Computed values

## Bi₂FeAlO₆ (No. 146), -2% biaxial strain in the (0001) plane
DFT-PBEsol results
remark: not the ground state; doubtful
energy difference ΔE with respect to the unstrained lattice: 10.58 meV atom⁻¹

## HgCdPCl (Pmm2), -1.2% biaxial strain in the (010) plane
MACE-MPA-0 (machine-learned potential) results
cell volume per atom: 28.9 A^3/atom

## Al$_{3}$CrO$_{6}$ (R3), at 1.5 GPa
PBE+U results
maximum local spin moment: 2.833 μ_B

## Al$_{3}$AsSb$_{2}$ (I$\bar{4}$m2)
WC results
lowest zone-center optical phonon frequency (negative if imaginary): 59.55 cm-1